With LDA+U, we obtain for Cd2SnMgO4 (No. 99) (remark: doubtful: the gap is so narrow that the bands may be inverted) an electron effective mass of 0.19 m_e.